Simulation summary

According to SevenNet-0 (machine-learned potential), Cr1 Rb1 Se2 [I4̄m2] (remark: doubtful: it relaxed to a cell whose proportions differ from the given one's by over 8%) has an arithmetic mean of the Voigt and Reuss shear moduli of 9.55 GPa, a Hill Young's modulus E_H of 24.85 GPa, an elastic stiffness constant C11 of 41.39 GPa, an elastic stiffness constant C12 of 5.30 GPa, an elastic stiffness constant C13 of 15.42 GPa and an elastic stiffness constant C33 of 32.17 GPa.
According to PET-OMat-S (machine-learned potential), Ca2 S3 Sc1 [P3̄m1] has an arithmetic mean of the Voigt and Reuss shear moduli of 46.64 GPa, a Hill Young's modulus E_H of 114.3 GPa, an elastic stiffness constant C11 of 126.0 GPa, an elastic stiffness constant C12 of 34.49 GPa, an elastic stiffness constant C13 of 44.46 GPa and an elastic stiffness constant C33 of 124.2 GPa.
According to PBEsol, In2 Mg1 Sr1 [Fm3̄m] has an arithmetic mean of the Voigt and Reuss shear moduli of 14.33 GPa, a Hill Young's modulus E_H of 38.04 GPa, an elastic stiffness constant C11 of 55.22 GPa, an elastic stiffness constant C12 of 27.48 GPa, an elastic stiffness constant C44 of 14.64 GPa and a Poisson's ratio (Voigt–Reuss–Hill average) of 0.327.
At the PBEsol level, O1 Pb4 Sb2 [I4/mmm] shows an arithmetic mean of the Voigt and Reuss shear moduli of 20.39 GPa, a Hill Young's modulus E_H of 54.50 GPa, an elastic stiffness constant C11 of 103.2 GPa, an elastic stiffness constant C12 of 31.23 GPa, an elastic stiffness constant C13 of 30.48 GPa and an elastic stiffness constant C33 of 108.9 GPa.
At the PET-OMat-S (machine-learned potential) level, Au1 Ba1 Cd1 Ge2 [I4̄m2] shows an arithmetic mean of the Voigt and Reuss shear moduli of 26.66 GPa, a Hill Young's modulus E_H of 68.69 GPa, an elastic stiffness constant C11 of 91.65 GPa, an elastic stiffness constant C12 of 30.48 GPa, an elastic stiffness constant C13 of 37.76 GPa and an elastic stiffness constant C33 of 91.52 GPa.
According to r2SCAN, hafnium germanate [I4₁/amd] has an arithmetic mean of the Voigt and Reuss shear moduli of 98.19 GPa, a Hill Young's modulus E_H of 257.4 GPa, an elastic stiffness constant C11 of 404.1 GPa, an elastic stiffness constant C12 of 89.64 GPa, an elastic stiffness constant C13 of 149.5 GPa and an elastic stiffness constant C33 of 470.7 GPa.
According to PET-OMat-S+D3(BJ) (machine-learned potential), Cs1 Hg1 Na1 Se2 [I4̄m2] has an arithmetic mean of the Voigt and Reuss shear moduli of 12.38 GPa, a Hill Young's modulus E_H of 31.19 GPa, an elastic stiffness constant C11 of 46.25 GPa, an elastic stiffness constant C12 of 12.08 GPa, an elastic stiffness constant C13 of 12.91 GPa and an elastic stiffness constant C33 of 29.90 GPa.
According to PET-MAD-S 1.6 (machine-learned potential), MgScAu2 [P4/mmm] has an arithmetic mean of the Voigt and Reuss shear moduli of 31.99 GPa, a Hill Young's modulus E_H of 84.83 GPa, a total energy with respect to the Fm3̄m structure of 24.03 meV/atom, a Poisson's ratio (Voigt–Reuss–Hill average) of 0.326, a speed of sound (longitudinal, polycrystalline) of 3.476 km s⁻¹ and a transverse elastic wave velocity in the polycrystal of 1.767 km s⁻¹.
At the PET-OMAD-S (machine-learned potential) level, Ge1 Lu1 Zr1 [P4/nmm] shows an arithmetic mean of the Voigt and Reuss shear moduli of 31.46 GPa, a Hill Young's modulus E_H of 83.87 GPa, an elastic stiffness constant C11 of 121.5 GPa, an elastic stiffness constant C12 of 67.54 GPa, an elastic stiffness constant C13 of 51.84 GPa and an elastic stiffness constant C33 of 171.3 GPa.
According to PET-OMAD-S (machine-learned potential), MgHgS2 [R3m] has an arithmetic mean of the Voigt and Reuss shear moduli of 15.28 GPa, a Hill Young's modulus E_H of 42.08 GPa, an elastic stiffness constant C11 of 84.01 GPa, an elastic stiffness constant C12 of 48.48 GPa, an elastic stiffness constant C13 of 41.17 GPa and an elastic stiffness constant C33 of 82.95 GPa.
According to PBEsol, Hg3 S2 Te1 [Imm2] has an arithmetic mean of the Voigt and Reuss shear moduli of 14.54 GPa, a Hill Young's modulus E_H of 39.94 GPa, a Poisson's ratio (Voigt–Reuss–Hill average) of 0.373, a speed of sound (longitudinal, polycrystalline) of 3.038 km s⁻¹, a transverse elastic wave velocity in the polycrystal of 1.365 km s⁻¹ and an elastic Debye temperature θ_D of 150.7 K.
At the LDA level, Ac1 Cs1 Se2 [P6₃/mmc] shows an arithmetic mean of the Voigt and Reuss shear moduli of 18.06 GPa, a Hill Young's modulus E_H of 46.32 GPa, an elastic stiffness constant C11 of 59.75 GPa, an elastic stiffness constant C12 of 25.22 GPa and an elastic stiffness constant C13 of 23.53 GPa.
At the PET-OMAD-S (machine-learned potential) level, Au2 In2 Sb1 Sn1 [R3m] shows an arithmetic mean of the Voigt and Reuss shear moduli of 6.75 GPa, a Hill Young's modulus E_H of 19.60 GPa, an elastic stiffness constant C11 of 80.65 GPa, an elastic stiffness constant C12 of 65.07 GPa, an elastic stiffness constant C13 of 61.62 GPa and an elastic stiffness constant C33 of 80.82 GPa.
According to PET-MAD-S 1.6 (machine-learned potential), Ga1 H6 Pb1 Tl1 [P3m1] (remark: doubtful: the cell is unstable against strain in DFT) has an arithmetic mean of the Voigt and Reuss shear moduli of 11.81 GPa, a Hill Young's modulus E_H of 29.52 GPa, a Poisson's ratio (Voigt–Reuss–Hill average) of 0.250, a speed of sound (longitudinal, polycrystalline) of 2.363 km s⁻¹, a transverse elastic wave velocity in the polycrystal of 1.364 km s⁻¹ and an elastic Debye temperature θ_D of 186.3 K.
At the PET-OMat-S (machine-learned potential) level, Cu1 P2 Si1 [P4̄m2] shows an arithmetic mean of the Voigt and Reuss shear moduli of 39.85 GPa, a Hill Young's modulus E_H of 104.5 GPa, an elastic stiffness constant C11 of 139.0 GPa, an elastic stiffness constant C12 of 53.55 GPa, an elastic stiffness constant C13 of 73.38 GPa and an elastic stiffness constant C33 of 155.2 GPa.
At the r2SCAN level, F6 Na1 Rb2 Zn1 [Fm3̄m] shows an arithmetic mean of the Voigt and Reuss shear moduli of 24.11 GPa, a Hill Young's modulus E_H of 61.89 GPa, a Poisson's ratio (Voigt–Reuss–Hill average) of 0.283, a speed of sound (longitudinal, polycrystalline) of 4.377 km s⁻¹, a transverse elastic wave velocity in the polycrystal of 2.406 km s⁻¹ and an elastic Debye temperature θ_D of 324.6 K.
At the PET-OMAD-S (machine-learned potential) level, Ag1 Al1 Ge1 O4 [I4̄] shows an arithmetic mean of the Voigt and Reuss shear moduli of 24.29 GPa, a Hill Young's modulus E_H of 65.83 GPa, an elastic stiffness constant C11 of 108.7 GPa, an elastic stiffness constant C12 of 56.30 GPa, an elastic stiffness constant C13 of 65.45 GPa and an elastic stiffness constant C33 of 89.80 GPa.
According to r2SCAN, wurtzite MgS [P63mc] (started as wurtzite) has an arithmetic mean of the Voigt and Reuss shear moduli of 21.16 GPa, a Hill Young's modulus E_H of 56.89 GPa, a total energy with respect to the P42/mnm structure of -28.61 meV/atom, a Poisson's ratio (Voigt–Reuss–Hill average) of 0.344 and a speed of sound (longitudinal, polycrystalline) of 6.556 km s⁻¹.
At the PET-OMat-S (machine-learned potential) level, Hg1 Pb1 Se2 Te2 Zn2 [Cm] shows an arithmetic mean of the Voigt and Reuss shear moduli of 9.41 GPa, a Hill Young's modulus E_H of 24.98 GPa, a Poisson's ratio (Voigt–Reuss–Hill average) of 0.327, a speed of sound (longitudinal, polycrystalline) of 2.399 km s⁻¹, a transverse elastic wave velocity in the polycrystal of 1.217 km s⁻¹ and an elastic Debye temperature θ_D of 129.2 K.
According to MACE-MPA-0 (machine-learned potential), As2 Ba1 Be2 [I4/mmm] has an arithmetic mean of the Voigt and Reuss shear moduli of 32.69 GPa, a Hill Young's modulus E_H of 84.96 GPa, an elastic stiffness constant C11 of 135.0 GPa, an elastic stiffness constant C12 of 25.30 GPa, an elastic stiffness constant C13 of 52.90 GPa and an elastic stiffness constant C33 of 103.8 GPa.
According to PET-MAD-S 1.6+D3(BJ) (machine-learned potential), Cd2HgZnS4 [P3m1] has an arithmetic mean of the Voigt and Reuss shear moduli of 16.56 GPa, a Hill Young's modulus E_H of 45.72 GPa, an elastic stiffness constant C11 of 83.22 GPa, an elastic stiffness constant C12 of 52.98 GPa, an elastic stiffness constant C13 of 48.56 GPa and an elastic stiffness constant C33 of 108.8 GPa.
At the SevenNet-l3i5 (machine-learned potential) level, HfCuSn [P4/nmm] (remark: doubtful: it relaxed to a cell whose proportions differ from the given one's by over 8%) shows an arithmetic mean of the Voigt and Reuss shear moduli of 20.19 GPa, a Hill Young's modulus E_H of 56.58 GPa, an elastic stiffness constant C11 of 116.5 GPa, an elastic stiffness constant C12 of 68.13 GPa, an elastic stiffness constant C13 of 100.1 GPa and an elastic stiffness constant C33 of 139.9 GPa.
According to PBEsol, Be1 Hg3 S2 Te2 [R3m] has an arithmetic mean of the Voigt and Reuss shear moduli of 16.18 GPa, a Hill Young's modulus E_H of 44.04 GPa, an elastic stiffness constant C11 of 74.96 GPa, an elastic stiffness constant C12 of 37.06 GPa, an elastic stiffness constant C13 of 38.03 GPa and an elastic stiffness constant C33 of 101.9 GPa.
According to PET-OMat-S (machine-learned potential), Ba2Cu2In [Immm] (remark: doubtful: it relaxed to a cell whose proportions differ from the given one's by over 8%) has an arithmetic mean of the Voigt and Reuss shear moduli of 11.86 GPa, a Hill Young's modulus E_H of 31.02 GPa, a Poisson's ratio (Voigt–Reuss–Hill average) of 0.307, a speed of sound (longitudinal, polycrystalline) of 2.696 km s⁻¹, a transverse elastic wave velocity in the polycrystal of 1.422 km s⁻¹ and an elastic Debye temperature θ_D of 153.6 K.
At the PBEsol level, Cd2HgSe2Te [P3m1] shows an arithmetic mean of the Voigt and Reuss shear moduli of 14.01 GPa, a Hill Young's modulus E_H of 38.30 GPa, an elastic stiffness constant C11 of 71.28 GPa, an elastic stiffness constant C12 of 39.16 GPa, an elastic stiffness constant C13 of 33.57 GPa and an elastic stiffness constant C33 of 74.80 GPa.
At the SevenNet-0 (machine-learned potential) level, Cu1 In1 Ni2 [I4/mmm] shows an arithmetic mean of the Voigt and Reuss shear moduli of 34.60 GPa, a Hill Young's modulus E_H of 96.61 GPa, an elastic stiffness constant C11 of 190.7 GPa, an elastic stiffness constant C12 of 125.9 GPa, an elastic stiffness constant C13 of 147.2 GPa and an elastic stiffness constant C33 of 171.6 GPa.
According to PET-MAD-S 1.6 (machine-learned potential), CaY2SnC [P4/mmm] has an arithmetic mean of the Voigt and Reuss shear moduli of 64.52 GPa, a Hill Young's modulus E_H of 150.4 GPa, an elastic stiffness constant C11 of 175.4 GPa, an elastic stiffness constant C12 of 39.16 GPa, an elastic stiffness constant C13 of 25.30 GPa and an elastic stiffness constant C33 of 148.9 GPa.
According to PET-MAD-S 1.6 (machine-learned potential), Ba1 Rh6 Si4 [P6̄m2] has an arithmetic mean of the Voigt and Reuss shear moduli of 76.72 GPa, a Hill Young's modulus E_H of 200.7 GPa, an elastic stiffness constant C11 of 259.6 GPa, an elastic stiffness constant C12 of 116.4 GPa, an elastic stiffness constant C13 of 137.7 GPa and an elastic stiffness constant C33 of 267.1 GPa.
At the r2SCAN level, barium dihydride [Pnma] shows an arithmetic mean of the Voigt and Reuss shear moduli of 18.17 GPa, a Hill Young's modulus E_H of 45.71 GPa, a Poisson's ratio (Voigt–Reuss–Hill average) of 0.258, a speed of sound (longitudinal, polycrystalline) of 3.647 km s⁻¹ and a transverse elastic wave velocity in the polycrystal of 2.084 km s⁻¹.
At the MACE-MPA-0 (machine-learned potential) level, LaHfPd2 [P4/mmm] shows an arithmetic mean of the Voigt and Reuss shear moduli of 27.04 GPa, a Hill Young's modulus E_H of 72.55 GPa, an elastic stiffness constant C11 of 113.4 GPa, an elastic stiffness constant C12 of 68.93 GPa, an elastic stiffness constant C13 of 50.12 GPa and an elastic stiffness constant C33 of 121.9 GPa.
At the PET-OMat-S (machine-learned potential) level, LiCu2SbS4 [I-4] shows an arithmetic mean of the Voigt and Reuss shear moduli of 22.80 GPa, a Hill Young's modulus E_H of 59.80 GPa, an elastic stiffness constant C11 of 71.70 GPa, an elastic stiffness constant C12 of 43.28 GPa, an elastic stiffness constant C13 of 43.54 GPa and an elastic stiffness constant C33 of 72.20 GPa.
At the MACE-MPA-0 (machine-learned potential) level, Cu3 Pt2 [C2/m] shows an arithmetic mean of the Voigt and Reuss shear moduli of 52.52 GPa, a Hill Young's modulus E_H of 142.9 GPa, a Poisson's ratio (Voigt–Reuss–Hill average) of 0.361, a speed of sound (longitudinal, polycrystalline) of 4.115 km s⁻¹, a transverse elastic wave velocity in the polycrystal of 1.921 km s⁻¹ and an elastic Debye temperature θ_D of 270.1 K.